Calculated properties

α-cristobalite SiO₂(101) with single silanols (one OH per surface Si) at 4.9 per nm², reaction O-Fe(acac)2* + H2O → O-Fe(OH)(acac)* + Hacac (co-reactant's ligand exchange; following O-H* + Fe(acac)3 → O-Fe(acac)2* + Hacac; the grafted Fe is bonded to one O of the surface), 1.63 nm² surface cell | rev-vdW-DF2//r²SCAN+rVV10 (remark: r2SCAN+rVV10 missed its lab check on barriers; a higher saddle may lie on the way; a lower path may exist) | transition-state energy relative to the adsorbed state: 0.90 eV | relative energy of the transition state (zero = separated reactants): 0.12 eV | E_a,rev (from adsorbed products): 0.04 eV | overall reaction barrier, maximum energy rise from any state to a subsequent state, including product desorption: 1.39 eV
β-Si₃N₄(0001) with mixed NH₂ (6.0 per nm²) and NH (6.0 per nm²) termination, reaction N-Si(SiCl3)Cl2* + N2H4 → N-Si(SiCl3)Cl(NHNH2)* + HCl (co-reactant's ligand exchange; following N-H* + Si2Cl6 → N-Si(SiCl3)Cl2* + HCl; the grafted Si is bonded to one NH of the surface; SiCl3 = trichlorosilyl), 1.50 nm² surface cell | HSE06-D3(BJ)//r²SCAN+rVV10 (remark: r2SCAN+rVV10 missed its lab check on barriers; a higher saddle may lie on the way) | transition-state energy relative to the adsorbed state: 0.90 eV | relative energy of the transition state (zero = separated reactants): 0.18 eV | E_a,rev (from adsorbed products): 0.85 eV | overall reaction barrier, maximum energy rise from any state to a subsequent state, including product desorption: 1.13 eV
otherwise H-covered Ge(001)-2×1, reaction C3H7* → H* + C3H6(g) (β-hydride elimination; the group's β H atom goes to the Ge atom that bore the alkyl) at the two atoms of one dimer (Ge-C3H7 and Ge-H), 2.56 nm² cell | r²SCAN+rVV10 (remark: not checked against measurements) | activation energy E_a: 3.19 eV | E_a,rev (from adsorbed products): 1.95 eV
GeSe₂ glass, reaction Ge-Se + HBr → Ge-Br + H-Se of one molecule with one Ge-Se bond, single 2.39 Å bond picked for low TS energy, attacked Ge 4-fold coordinated by Se, leaving Se 2-fold coordinated by Ge, bond angle at that Se 103° | PBE0-D3(BJ) on r²SCAN+rVV10 geometries (remark: barely checked against measurements; a learned potential made the glass; probably about 0.2 eV too low, to judge by coupled cluster on molecules; the highest of 3 saddles; a higher saddle may lie on the way) | activation energy relative to the molecule's lowest-energy state next to the bond: 0.63 eV
Si(100)-(2×1), with one H on each dimer atom, reaction Si-H* + B(OEt)3 → Si-B(OEt)2* + EtOH (ligand exchange on a hydrogen-ended surface), 1.18 nm² cell | r²SCAN+rVV10 (remark: not checked against measurements) | transition-state energy above the adsorbed reactants: 1.93 eV | transition state energy E_TS referenced to the non-interacting reactants: 1.41 eV | activation barrier for the reverse reaction, starting from the adsorbed products: 0.67 eV | effective barrier with desorption included (largest climb from any state to a later one along the reaction path): 1.93 eV
(001)-oriented silicon with a chemisorbed hydrogen adlayer (2×1 reconstruction), reaction CH3(g) + H* → CH4(g) (abstraction by a radical) at a surface Ge atom next to Ge, 2.36 nm² supercell | HSE06-D3(BJ)//r²SCAN+rVV10 with a CCSD(T) cluster correction (remark: r2SCAN+rVV10 missed its lab check on barriers) | transition-state energy above the adsorbed reactants: 0.11 eV | transition state energy E_TS referenced to the non-interacting reactants: -0.03 eV | activation barrier for the reverse reaction, starting from the adsorbed products: 1.59 eV | effective barrier with desorption included (largest climb from any state to a later one along the reaction path): 0.14 eV
hydroxylated α-Al2O3(0001), with 15.3 bridging OH per nm², reaction O-H* + Zr(OMe)4 → O-Zr(OMe)3* + MeOH (first ligand exchange), 1.37 nm² cell | rev-vdW-DF2//r²SCAN+rVV10 (remark: r2SCAN+rVV10 missed its lab check on barriers) | transition-state energy above the adsorbed reactants: 0.32 eV | transition state energy E_TS referenced to the non-interacting reactants: -1.46 eV | activation barrier for the reverse reaction, starting from the adsorbed products: 0.59 eV | effective barrier with desorption included (largest climb from any state to a later one along the reaction path): 0.74 eV
fluorinated wurtzite ZnO (101̄0) surface with an F coverage of 11.9 nm⁻², ligand transfer F* + CF3COOH → CF3COO* + HF, which hands CF3COO to a top Zn atom (originally bonded to 4 F and 1 O), 1.34 nm² surface cell | rev-vdW-DF2//r²SCAN+rVV10 (remark: r2SCAN+rVV10 missed its lab check on barriers; a lower path may exist; the barrier may be largely the molecule's release from another site; the saddle may be that of another motion; the surface is metastable, as it has a lower form) | ΔE‡ relative to the adsorbed state: 0.61 eV | apparent activation barrier relative to the separated reactants: -0.19 eV | reverse activation barrier relative to the adsorbed products: 0.31 eV